Calculated properties

The Zn_Si–O_i complex in Si (charge -1, spin 1/2, about Cs symmetry, nucleus: Si with 4 Si at 2.32 to 2.37 Å, 2.32 Å from the atom with the most spin, mean of 2 alike) was studied in hybrid DFT (HSE06) (remark: the isotropic part lacks core polarization), where its ²⁹Si HFC Axx (principal value of smallest magnitude) equals -18.5 MHz, its ²⁹Si A-tensor principal component of second-largest magnitude equals -19.9 MHz and its silicon-29 hyperfine interaction along the principal axis of strongest coupling equals -29.1 MHz.